First-principles data

At the HISS level, Cd4SnSe5 [C2/m] shows a density of states N(E) averaged over approximately EF ± 0.4 eV of 0.062 states/eV per atom.

According to PBEsol, Zn_In in cadmium indium selenide [I4_1/amd] (substitution level 1/8) has a substitution energy E_sub of 1.12 eV.

According to HISS, W2SSe3 [P3m1] has a calculated largest eigenvalue gap in the neighborhood of the Fermi level of 1.249 eV and a calculated energy separation between the highest filled and lowest empty states of 1.249 eV.

According to PBEsol, GdNi2Pd2In [Imm2] has a theoretical density of 10.50 g/cm3, an average nearest-neighbor distance of 2.652 Å, a unit-cell edge length a of 4.998 Å, a length of lattice vector b of 5.316 Å, a lattice constant c of 7.171 Å and an average bond length from Ni to its 6 closest atoms of 2.538 Å.